Simulation summary

formula; space group; functional; result
La3Ru4Sn13; Pm-3n, cubic; DFT (r2SCAN); "Sn 5s orbital occupancy per atom 1.4; occupied Sn 5s band center relative to the Fermi level -7.20 eV; Sn 5p orbital occupancy per atom 2.4; occupied Sn 5p band center relative to the Fermi level -2.88 eV"
V5CrMn4; P4/mmm; DFT (r2SCAN); "V 3d orbital occupancy per atom 3.9; occupied V 3d band center relative to the Fermi level -1.92 eV; Cr 3d orbital occupancy per atom 5.2; occupied Cr 3d band center relative to the Fermi level -1.66 eV; Mn 3d orbital occupancy per atom 5.8; occupied Mn 3d band center relative to the Fermi level -2.43 eV"